Computed values

hexagonal TaSe₂ in #194 | rev-vdW-DF2 | calculated E_gap 0.00 eV [measured: band gap = 0 eV (2H, a metal, no gap)]
monoclinic Rb₂AcBiS₄ in #10 | r2SCAN meta-GGA | lattice parameter a 7.447 angstrom | unit cell dimension b 4.320 angstrom | c lattice constant 8.096 angstrom | crystal density 4.926 g/cm^3 | mean nearest-neighbor separation 3.022 angstrom | ∠(a, c) of the conventional cell 107.9 degrees
tetragonal PbGaAlSe₄ in #125 | HSE06 hybrid DFT | volume 26.6 A^3/atom
tetragonal RhAl in #131 | DFT-LDA | DOS within ~0.2 eV of EF 0.645 states/eV per atom